First-principles data

Q: What does DFT-r2SCAN give for the (010) surface plane of HgZnSSe (space group Pm) (18.1-Å-thick slab)?
A: The calculated Eg^dir is 1.140 eV.